SevenNet-0 (machine-learned potential) run on Fe3Mn (P63/mmc, hexagonal) finished: G_VRH = 76.89 GPa, Young's modulus E in the Hill approximation = 192.7 GPa, C11 = 250.1 GPa, C12 = 144.4 GPa, C13 = 13.54 GPa, C33 = 329.6 GPa